Calculated properties

beta-silicon nitride, C(N)-B(Si) associate, at the N site with 3 Si neighbors (average distance 1.74 Å), spin moment 1 μB in the -1 charge state and 0 μB in the -2 charge state, with the -1 charge state in a metastable structure | DD-r2SCAN (remark: the pair isn't bound at some charges) | trap level E_t − E_v (-/2-) 3.76 eV | trap depth E_c − E_t (-/2-) 3.19 eV
a-In–Ga–Zn–O with cation ratio In:Ga:Zn = 1:1:2, metal atom (of those within 4 Å) whose 1s level changes most at an O vacancy (charge +2) | HSE06 ΔSCF on r2SCAN geometries (remark: not checked against measurements; a learned potential made the glass; some sites aren't minima in HSE06; most sites include a lasting rearrangement of the glass) | Ga 2p binding energy shift scatter (1σ, 6 sites where the selected atom is Ga) 0.31 eV
AlOs (#221), migration of the Al vacancy, self-diffusion, chemical potentials bounded by the elemental phases or spontaneous vacancy formation, competing compounds not considered | r2SCAN (remark: this method missed its lab check; diffusion in real samples may be far faster) | E_a for diffusion, equilibrium c_v, Os-rich 6.17 eV | E_a for diffusion, equilibrium c_v, Al-rich 7.05 eV
bare Ni(111) surface, ordered monolayer of the phosphonic acid C8H19O3P (R-PO(OH)2 → RPO3* + H2, R = octyl), Γ = 4.81 molecules nm⁻², 1/cell | BEEF-vdW on rev-vdW-DF2 geometries (remark: this kind of calculation missed its lab check; such changes were mostly too negative) | work function difference (coated minus uncoated) -0.98 eV
hafnium silicate (HfSiO₄) (#141), La(Hf)-La(Hf) associate, charge 0, spin 1, about C1 symmetry, nucleus: O with 1 Si at 1.65 Å and 2 Hf at 2.17 to 2.29 Å, 2.26 Å from the atom with the most spin | r2SCAN on HSE06 geometries (remark: the defect's images may have set the spin's place; in a test radical the isotropic part was over 25% off the all-electron value) | ¹⁷O hyperfine coupling (A_xx + A_yy + A_zz)/3 -30.3 MHz | A_dip(¹⁷O) (A∥ = A_iso + 2A_dip) -25.7 MHz
indium gallium zinc oxide (ZnInGaO₄) (#160), Asᵢ, ordered cell, defect charge +3 | r2SCAN + T-matrix (remark: not checked against measurements; the defect's scattering is probably a little low; a charged defect's resonance can depend on the cell's size; the real, disordered material conducts heat much less well; rough, as an atom is too loosely held to be harmonic) | lowest resonance frequency in phonon scattering from the phase shifts, including broad resonances 0.54 THz
bare Si(100), with buckled dimers (p(2×2)), surface Si atom (bonded to 3 Si, and to Cl and Mo of the adsorbate; 0.4 Å below the adsorbate-free surface's top heavy atom) beside reacted MoCl5 (split into Cl3Mo (on Si) and 2 × Cl (on Si)), coverage 0.85 per nm² | r2SCAN on r2SCAN+rVV10 geometries (remark: other products may be lower) | ground-state QTAIM charge of Si 0.22 e | atoms-in-molecules (AIM) charge on Si with the core vacancy present and its charge counted -0.77 e
shorted capacitor of wurtzite Al0.67Sc0.33N (0001) on Pt(111) and under Nb-ended NbN(111), 8 cation planes thick, ordered alloy with zigzag chains of the rarer cation, fcc Pt and rock-salt NbN strained to fit the film, abrupt single-domain model, polarized away from the top interface | r2SCAN+rVV10 (remark: not checked against measurements) | bulk ⟨Δz⟩ (mean out-of-plane polar cation–anion offset) 0.50 Å
C (Fd-3m), interstitial F, charge -1, no free-carrier scattering, 1e20 defects/cm³ | r2SCAN + T-matrix and Boltzmann transport (remark: this method missed its lab check on dopants that give free carriers; may not be converged in the phonon mesh; rough, as an atom is too loosely held to be harmonic) | κ_L reduction at 300 K 62 % | added lattice thermal resistivity Δ(1/κ_L) at 300 K 0.71 m K/kW
B interstitial at the coincidence-site interface between θ-CuAl₂(001) (Al-terminated) and WC-type TaN(0001) (N-terminated), Γ = 1/1.08 atoms/nm², 3:15 interface supercell, twisted by 15°, TaN lattice strained 0.1% and -3.7% | RPBE (remark: the same calculation in r2SCAN missed its lab check; an idealized interface, with no sites tried inside the TaN; may depend strongly on the coverage; the conductor would break within itself first; the fracture surfaces are metastable) | change in ideal work of separation per segregant atom, Rice-Wang thermodynamic model, segregant on the CuAl₂ fracture surface (negative if embrittling) -0.19 eV
gallium zinc oxide (amorphous, 2 Ga per 1 Zn), Ga atom (bonded to 4 O; 2.69 Å from the defect) at interstitial H (charge -1; as a hydroxyl; nearest metals Ga at 2.4 Å, Ga at 2.4 Å, Ga at 2.7 Å, Zn at 2.8 Å and Ga at 3.1 Å) | LAK on r2SCAN geometries (remark: such values missed their lab check; a learned potential made the glass; metals trap two of the electrons; includes a lasting rearrangement of the glass) | gallium-71 quadrupolar coupling C_Q 9.3 MHz
corundum (aluminum oxide), Ge(Al)-Ca(Al) associate, charge +1, spin 1/2, about C1 symmetry, nucleus: Ca with 6 O at 2.06 to 2.37 Å, part of the defect, 4.08 Å from the atom with the most spin | HSE06 (remark: the isotropic part lacks core polarization) | smallest-magnitude principal value of the ⁴³Ca hyperfine tensor -8.69 MHz | intermediate-magnitude principal value of the ⁴³Ca hyperfine tensor -8.70 MHz | principal ⁴³Ca hyperfine coupling largest in magnitude -19.2 MHz